DFT results

orthorhombic GaAl2N3 (Cmc21), temperature: 300, grain: 20, mass of: Ga, mass: 27.0 by Boltzmann equation in the hybrid HSE06, with Ga's mass set to 27 -> mean LTC at room temperature and 20 nm grain size from BTE calculations with the HSE06 hybrid functional after changing one element's atomic mass 28.63 W/(m·K)
MgAl2SiP4 (Pmn21), temperature: 300, grain: 20, mass of: Al, mass: 89.0 by Boltzmann equation in the hybrid HSE06, with Al's mass set to 89 -> mean LTC at room temperature and 20 nm grain size from BTE calculations with the HSE06 hybrid functional after changing one element's atomic mass 3.46 W/(m·K)